Crystal	Symmetry	System	Theory	Remark	Result	lab value
spinel In2MnO4	-	temperature: 300, grain: 50	Boltzmann equation in r²SCAN+U	-	average phonon linewidth-to-frequency ratio at 300 K from the Boltzmann transport equation with r2SCAN+U 1.41 %; κC/(κP + κC) at T = 300 K (r2SCAN+U phonon BTE) 2.00 %	-
tetragonal Ta	P4_2/mnm, #136	-	r²SCAN	-	bulk modulus B0 205 GPa	Ta (bcc, Im-3m): bulk modulus 192 GPa (Vinet fit, Ar pressure medium, high-pressure XRD)
(110)-oriented AlCdLi2 surface	F-43m, #216	-	r²SCAN	-	work function Φ 4.00 eV	-
Tc3V	Fm-3m, #225	-	r²SCAN	-	atomic volume 14.1 Å³ per atom	-
La2Mo2O12TlV	C2/c, #15	-	r²SCAN	-	bulk modulus B0 85 GPa	-
C2Cl2MoNb2	R-3m, #166	-	r²SCAN+rVV10	-	calculated bandgap 0.00 eV	-
AgRh3Se8	R-3, #148	-	Meep, on r²SCAN+rVV10	-	WGP extinction ratio at λ = 365 nm 32.4 dB; WGP transmittance T at λ = 365 nm 65 %	-
BaCdGaNaS4	I-4, #82	-	TASK	-	calculated TASK band gap indirectness (E_dir − Eg) 0.00 eV	-
Ba2BiCdO6	R-3, #148	-	r²SCAN	-	E_f -1.84 eV per atom	-
enstatite (MgO3Si)	-	-	HSE06	-	calculated minimum direct band gap 6.77 eV	band gap 8.8 eV (enstatite, 300 K, normal-incidence specular reflectance)
Sc4Hf2Tc3Al3	P4/mmm	-	r²SCAN	-	net spin moment 0.00 μB/atom	-
Ba2CsFO4Si	I4/mcm, #140	-	r²SCAN	-	static k value 13.0	-
MnGeO4	Cmmm	temperature: 300	Boltzmann equation in the hybrid HSE06	without scattering by spins	average lattice thermal conductivity at 300 K (HSE06) 47.4 W m-1 K-1; HSE06 Boltzmann-transport lattice thermal conductivity κl along the poorest-conducting direction at 300 K 32.84 W m-1 K-1; highest-to-lowest directional ratio of lattice thermal conductivity κl at 300 K obtained by solving the BTE with HSE06 2.08	-
Cl2P6SeSi	P2_1/c, #14	gap: HSE06, wavelength: 589, thickness: 500	r²SCAN with independent particles and HSE06's gap, at long wavelengths	-	static refractive index in the independent-particle approximation 2.69; IPA birefringence Δn(0) in the static limit 0.576	-
Hg3MoO4	P2/c, #13	-	HSE06	-	calculated bandgap 1.31 eV	-
Ag3Bi2NaNi4O24V6	C2/c, #15	temperature: 300	Boltzmann equation in r²SCAN+U	without scattering by spins	r2SCAN+U BTE lattice thermal conductivity κ_lat at 300 K, averaged over x, y and z 1.12 W m-1 K-1; smallest principal value of the lattice thermal conductivity tensor at 300 K from the Boltzmann transport equation with r²SCAN+U 1.09 W m-1 K-1; lattice thermal conductivity anisotropy κ_max/κ_min at 300 K (r2SCAN+U, BTE) 1.07	-
Ca2Cl2Cu3O4	I4/mmm, #139	-	r²SCAN+U	-	bulk modulus B0 73 GPa	-
Ba9Zr8SnO27	P-31m	-	HSE06	-	calculated Eg^SOC 4.87 eV	-
BC18NSi20	Pmm2, #25	-	r²SCAN	-	bulk modulus B0 222 GPa	-
KO6TaW	P3, #143	-	r²SCANh	-	electronic part of the relative permittivity (εel) 3.34; frequency of the lowest Γ-point optical mode 103 cm⁻¹; highest optical phonon frequency for q → 0 including the nonanalytic term 871 cm⁻¹	-
Br5Ca4Sb	P2/m, #10	-	r²SCAN+rVV10	-	bulk modulus B0 19 GPa	-
NaMgScTeSe2	R3m	(01-18) surface	r²SCAN	-	specific surface energy 0.46 J/m^2	-
As8CdIn4Sn2Zn	P-4, #81	-	rev-vdW-DF2	-	E_f -0.17 eV per atom	-
CuLi	P-6m2, #187	-	r²SCAN	-	E_f 0.04 eV per atom	-